Pd4GeSi (space group Pmmn); AM05 (remark: doubtful: it includes the strain energy of another functional's geometry); heat of formation -0.50 eV/atom